First-principles data

[r²SCAN+SOC] WRu2Si in P4/mmm, tetragonal: density of states within about 0.2 eV of the Fermi level = 0.511 states/eV per atom, mean Fermi velocity = 5.633 10⁵ m/s
[DFT-PBEsol] Ni2GaS3 in Cc, monoclinic, (010) slab, 10.8 Å film: density of states within about 0.2 eV of the Fermi level = 0.729 states/eV per atom